Calculated properties

| compound | system | theory | remark | a-axis Born effective charge averaged over the Si atoms [e] | average Born dynamical charge of Si along b [e] | ⟨Z*_cc⟩ of Si [e] | a-axis Born effective charge averaged over the O atoms [e] | average Born dynamical charge of O along b [e] | ⟨Z*_cc⟩ of O [e] |
|---|---|---|---|---|---|---|---|---|---|
| Si-substituted perovskite SrZrO3 (1 Si on Zr sites per 8 formula units) | R-3 phase, no external stress, a ≤ b ≤ c in pseudocubic notation | PBEsol on r2SCAN+rVV10 geometries | not checked against measurements | 4.76 | 4.76 | 4.76 | -2.75 | -2.75 | -2.75 |